First-principles data

Calculations on silicon strontium oxynitride glass (Si0.89Sr0.11O0.532N0.905) with r²SCAN+rVV10 (remark: a learned potential made the glass) yield a ρ of 3.021 g/cm^3, a Young's modulus of 146.596 GPa, an average number of nearest neighbors per cation of 4.332, an avg. bond length of 1.902 Å and a formation energy per atom (E_form) of -1.753 eV atom⁻¹.
With r²SCAN+rVV10, we obtain for Hf0.61Al0.24Ti0.1La0.05O1.86 glass (remark: a learned potential made the glass) a ρ of 7.515 g/cm^3, a Young's modulus of 147.016 GPa, an average number of nearest neighbors per cation of 5.952, an avg. bond length of 2.060 Å and a formation energy per atom (E_form) of -3.580 eV atom⁻¹.
With r²SCAN+rVV10, we obtain for Al0.75Te0.25O1.63 glass (remark: a learned potential made the glass) a ρ of 4.014 g/cm^3, a Young's modulus of 108.864 GPa, an average number of nearest neighbors per cation of 4.406, an avg. bond length of 1.840 Å and a formation energy per atom (E_form) of -2.598 eV atom⁻¹.
With r²SCAN+rVV10, we obtain for amorphous Si63Zn37 oxide (remark: a learned potential made the glass) a ρ of 3.13 g/cm^3.
With r²SCAN+rVV10, we obtain for Si0.66Al0.12P0.12Y0.1O1.95 glass (remark: a learned potential made the glass) a ρ of 2.611 g/cm^3, a Young's modulus of 75.787 GPa, an average number of nearest neighbors per cation of 4.242, an avg. bond length of 1.730 Å and a formation energy per atom (E_form) of -2.992 eV atom⁻¹.
Calculations on B0.63Si0.19Al0.18O1.6 glass with r²SCAN+rVV10 (remark: a learned potential made the glass) yield a ρ of 2.068 g/cm^3, a Young's modulus of 42.472 GPa, an average number of nearest neighbors per cation of 3.410, an avg. bond length of 1.508 Å and a formation energy per atom (E_form) of -2.704 eV atom⁻¹.
Calculations on Si0.75Zr0.16P0.09O2.04 glass with r²SCAN+rVV10 (remark: a learned potential made the glass) yield a ρ of 2.606 g/cm^3, a Young's modulus of 62.897 GPa, an average number of nearest neighbors per cation of 4.204, an avg. bond length of 1.694 Å and a formation energy per atom (E_form) of -3.003 eV atom⁻¹.
Calculations on Se0.82Ga0.09S0.09 glass with r²SCAN+rVV10 (remark: a learned potential made the glass) yield a ρ of 4.145 g/cm^3, a Young's modulus of 14.459 GPa, an average coordination number of 2.247, an avg. bond length of 2.352 Å and a formation energy per atom (E_form) of -0.057 eV atom⁻¹.
With r²SCAN+rVV10, we obtain for Ge0.43Se0.37Si0.2 glass (remark: a learned potential made the glass) a ρ of 4.283 g/cm^3, a Young's modulus of 44.631 GPa, an average coordination number of 3.263, an avg. bond length of 2.416 Å and a formation energy per atom (E_form) of -0.071 eV atom⁻¹.
Calculations on Te0.77Ge0.14Sb0.09 glass with r²SCAN+rVV10 (remark: a learned potential made the glass) yield a ρ of 5.610 g/cm^3, a Young's modulus of 19.215 GPa, an average coordination number of 2.571, an avg. bond length of 2.780 Å and a formation energy per atom (E_form) of 0.069 eV atom⁻¹.
Calculations on amorphous Fe49Co30B12Si9 with r²SCAN (remark: a learned potential made the glass) yield a ρ of 7.510 g/cm^3, an average coordination number of 12.305, an avg. bond length of 2.490 Å and a formation energy per atom (E_form) of -0.029 eV atom⁻¹.
Calculations on Se0.85Te0.1Ge0.05 glass with r²SCAN+rVV10 (remark: a learned potential made the glass) yield a ρ of 4.402 g/cm^3, a Young's modulus of 12.694 GPa, an average coordination number of 2.120, an avg. bond length of 2.409 Å and a formation energy per atom (E_form) of 0.050 eV atom⁻¹.
With r²SCAN+rVV10, we obtain for Ti0.55Zr0.45Ox glass (remark: a learned potential made the glass) a ρ of 4.681 g/cm^3, a Young's modulus of 132.818 GPa, an average number of nearest neighbors per cation of 6.100, an avg. bond length of 2.038 Å and a formation energy per atom (E_form) of -3.463 eV atom⁻¹.
Calculations on Se0.428Te0.262As0.21Si0.1 glass with a learned potential yield a ρ of 4.359 g/cm^3, a number density n of 30.597 atoms/nm³ and an average coordination number of 2.446.
Calculations on glassy Co0.73Zr0.15Ni0.12 with r²SCAN (remark: a learned potential made the glass; some cells are partly ordered) yield a ρ of 8.46 g/cm^3.
Calculations on Hf0.55Zr0.32Si0.13Ox glass with r²SCAN+rVV10 (remark: a learned potential made the glass) yield a ρ of 7.414 g/cm^3, a Young's modulus of 140.310 GPa, an average number of nearest neighbors per cation of 6.235, an avg. bond length of 2.080 Å and a formation energy per atom (E_form) of -3.597 eV atom⁻¹.
With r²SCAN+rVV10, we obtain for Al0.82Zr0.13Ta0.05O1.62 glass (remark: a learned potential made the glass) a ρ of 3.98 g/cm^3.
With r²SCAN+rVV10, we obtain for Sn0.63Ga0.22Zn0.15O1.74 glass (remark: a learned potential made the glass) a ρ of 6.26 g/cm^3.
With r²SCAN+rVV10, we obtain for amorphous Al70Mg24La6 oxide (remark: a learned potential made the glass) a ρ of 3.38 g/cm^3.
With r²SCAN+rVV10, we obtain for Si0.4La0.37Al0.23O1.7 glass (remark: a learned potential made the glass) a ρ of 4.253 g/cm^3, a Young's modulus of 84.712 GPa, an average number of nearest neighbors per cation of 5.295, an avg. bond length of 2.113 Å and a formation energy per atom (E_form) of -3.358 eV atom⁻¹.
Calculations on SnInZnOx glass (Sn:In:Zn = 57:35:8) with r²SCAN+rVV10 (remark: a learned potential made the glass) yield a ρ of 6.61 g/cm^3.
Calculations on Te0.63Sb0.37 glass with r²SCAN+rVV10 (remark: a learned potential made the glass) yield a ρ of 5.899 g/cm^3, a Young's modulus of 21.776 GPa, an average coordination number of 2.639, an avg. bond length of 2.899 Å and a formation energy per atom (E_form) of 0.002 eV atom⁻¹.
With r²SCAN+rVV10, we obtain for amorphous Zn71Sn22In7 oxide (remark: a learned potential made the glass) a ρ of 5.968 g/cm^3, a Young's modulus of 103.210 GPa, an average number of nearest neighbors per cation of 4.674, an avg. bond length of 2.023 Å and a formation energy per atom (E_form) of -1.621 eV atom⁻¹.
With r²SCAN+rVV10, we obtain for Te0.39Se0.38Sb0.23 glass (remark: a learned potential made the glass) a ρ of 5.418 g/cm^3, a Young's modulus of 18.015 GPa, an average coordination number of 2.430, an avg. bond length of 2.709 Å and a formation energy per atom (E_form) of -0.037 eV atom⁻¹.
Calculations on glassy W0.37Mo0.26Fe0.2Si0.17 with r²SCAN (remark: a learned potential made the glass; some cells are partly ordered) yield a ρ of 12.4 g/cm^3.
Calculations on Si0.58B0.42O1.79 glass with r²SCAN+rVV10 (remark: a learned potential made the glass) yield a ρ of 2.081 g/cm^3, a Young's modulus of 43.581 GPa, an average number of nearest neighbors per cation of 3.578, an avg. bond length of 1.530 Å and a formation energy per atom (E_form) of -2.800 eV atom⁻¹.
With r²SCAN+rVV10, we obtain for amorphous Al65La20Hf9Zr6 oxide (remark: a learned potential made the glass) a ρ of 4.793 g/cm^3, a Young's modulus of 124.196 GPa, an average number of nearest neighbors per cation of 5.317, an avg. bond length of 2.047 Å and a formation energy per atom (E_form) of -3.427 eV atom⁻¹.
With r²SCAN+rVV10, we obtain for Te0.35Ge0.33Se0.32 glass (remark: a learned potential made the glass) a ρ of 4.897 g/cm^3, a Young's modulus of 19.739 GPa, an average coordination number of 2.673, an avg. bond length of 2.529 Å and a formation energy per atom (E_form) of -0.062 eV atom⁻¹.
Calculations on amorphous Ge30Si15Se49.5S5.5 with a learned potential yield a ρ of 3.895 g/cm^3, a number density n of 35.088 atoms/nm³ and an average coordination number of 2.897.
With r²SCAN+rVV10, we obtain for Te-Se-Ge glass (30 at.% Se and 10 at.% Ge, balance Te) (remark: a learned potential made the glass) a ρ of 5.18 g/cm^3.
Calculations on amorphous Ti92Nb8 oxide with r²SCAN+rVV10 (remark: a learned potential made the glass) yield a ρ of 4.037 g/cm^3, a Young's modulus of 112.448 GPa, an average number of nearest neighbors per cation of 5.641, an avg. bond length of 1.941 Å and a formation energy per atom (E_form) of -3.245 eV atom⁻¹.
Calculations on Si0.4Te0.39Ge0.21 glass with r²SCAN+rVV10 (remark: a learned potential made the glass) yield a ρ of 4.40 g/cm^3.